[DFT (r2SCAN)] orthorhombic La3ZnO (Imma, No. 74): resistivity at 300 K of a square wire 8 nm wide in r2SCAN, with any correction for spin-orbit coupling = 113.3 μΩ cm, Drude lifetime of the electrons at 300 K in r2SCAN, with any correction for spin-orbit coupling = 5.9 fs, phonon-limited resistivity at 77 K by Ziman's formula in r2SCAN, with any correction for spin-orbit coupling = 20.66 μΩ cm, plasma energy in r2SCAN, with any correction for spin-orbit coupling = 2.93 eV, rise of the phonon-limited resistivity with temperature at 300 K in r2SCAN, with any correction for spin-orbit coupling = 0.347 % per K, ratio of the highest to the lowest resistivity by direction in r2SCAN, with any correction for spin-orbit coupling = 1.17
[DFT (r2SCAN)] Sc3Ni4Ge4 (Immm): resistivity at 300 K of a square wire 8 nm wide in r2SCAN, with any correction for spin-orbit coupling = 46.0 μΩ cm, Drude lifetime of the electrons at 300 K in r2SCAN, with any correction for spin-orbit coupling = 15.3 fs, phonon-limited resistivity at 77 K by Ziman's formula in r2SCAN, with any correction for spin-orbit coupling = 6.14 μΩ cm, plasma energy in r2SCAN, with any correction for spin-orbit coupling = 2.67 eV, rise of the phonon-limited resistivity with temperature at 300 K in r2SCAN, with any correction for spin-orbit coupling = 0.370 % per K, ratio of the highest to the lowest resistivity by direction in r2SCAN, with any correction for spin-orbit coupling = 2.60
[DFT (r2SCAN)] hexagonal CaCu5 (P6/mmm, No. 191): resistivity at 300 K of a square wire 8 nm wide in r2SCAN, with any correction for spin-orbit coupling = 10.2 μΩ cm, Drude lifetime of the electrons at 300 K = 19.9 fs, phonon-limited resistivity at 77 K by Ziman's formula in r2SCAN, with any correction for spin-orbit coupling = 0.95 μΩ cm, plasma energy in r2SCAN = 6.54 eV, rise of the phonon-limited resistivity with temperature at 300 K in r2SCAN, with any correction for spin-orbit coupling = 0.359 % per K, ratio of the highest to the lowest resistivity by direction in r2SCAN, with any correction for spin-orbit coupling = 1.96
[DFT (r2SCAN)] ZrNbCu (P4/nmm): resistivity at 300 K of a square wire 8 nm wide in r2SCAN, with any correction for spin-orbit coupling = 30.6 μΩ cm, Drude lifetime of the electrons at 300 K in r2SCAN, with any correction for spin-orbit coupling = 6.4 fs, phonon-limited resistivity at 77 K by Ziman's formula = 4.80 μΩ cm, plasma energy in r2SCAN, with any correction for spin-orbit coupling = 5.07 eV, rise of the phonon-limited resistivity with temperature at 300 K in r2SCAN, with any correction for spin-orbit coupling = 0.359 % per K, ratio of the highest to the lowest resistivity by direction in r2SCAN, with any correction for spin-orbit coupling = 2.50
[DFT (r2SCAN)] hexagonal ScRh6SiP3 (P-6, No. 174): resistivity at 300 K of a square wire 8 nm wide in r2SCAN, with any correction for spin-orbit coupling = 135.0 μΩ cm, Drude lifetime of the electrons at 300 K in r2SCAN, with any correction for spin-orbit coupling = 5.8 fs, phonon-limited resistivity at 77 K by Ziman's formula in r2SCAN, with any correction for spin-orbit coupling = 25.98 μΩ cm, plasma energy in r2SCAN, with any correction for spin-orbit coupling = 2.27 eV, rise of the phonon-limited resistivity with temperature at 300 K in r2SCAN, with any correction for spin-orbit coupling = 0.368 % per K, ratio of the highest to the lowest resistivity by direction = 1.76
[DFT (r2SCAN)] rhombohedral In3Se4 (R-3m, No. 166): resistivity at 300 K of a square wire 8 nm wide in r2SCAN, with any correction for spin-orbit coupling = 93.9 μΩ cm, Drude lifetime of the electrons at 300 K = 4.49 fs, phonon-limited resistivity at 77 K by Ziman's formula in r2SCAN, with any correction for spin-orbit coupling = 22.60 μΩ cm, plasma energy in r2SCAN = 3.31 eV, rise of the phonon-limited resistivity with temperature at 300 K in r2SCAN, with any correction for spin-orbit coupling = 0.340 % per K, ratio of the highest to the lowest resistivity by direction in r2SCAN, with any correction for spin-orbit coupling = 7.47
[DFT (r2SCAN)] rhombohedral Ag3Al4 (R-3m, No. 166): resistivity at 300 K of a square wire 8 nm wide in r2SCAN, with any correction for spin-orbit coupling = 15.1 μΩ cm, Drude lifetime of the electrons at 300 K in r2SCAN, with any correction for spin-orbit coupling = 13.6 fs, phonon-limited resistivity at 77 K by Ziman's formula in r2SCAN, with any correction for spin-orbit coupling = 0.86 μΩ cm, plasma energy in r2SCAN, with any correction for spin-orbit coupling = 7.25 eV, rise of the phonon-limited resistivity with temperature at 300 K in r2SCAN, with any correction for spin-orbit coupling = 0.381 % per K, ratio of the highest to the lowest resistivity by direction = 1.75
[DFT (r2SCAN)] tetragonal Ca2Pd6As2P3 (I4/mmm, No. 139): resistivity at 300 K of a square wire 8 nm wide in r2SCAN, with any correction for spin-orbit coupling = 48.6 μΩ cm, Drude lifetime of the electrons at 300 K in r2SCAN, with any correction for spin-orbit coupling = 6.7 fs, phonon-limited resistivity at 77 K by Ziman's formula in r2SCAN, with any correction for spin-orbit coupling = 7.25 μΩ cm, plasma energy in r2SCAN, with any correction for spin-orbit coupling = 4.44 eV, rise of the phonon-limited resistivity with temperature at 300 K = 0.352 % per K, ratio of the highest to the lowest resistivity by direction in r2SCAN, with any correction for spin-orbit coupling = 1.00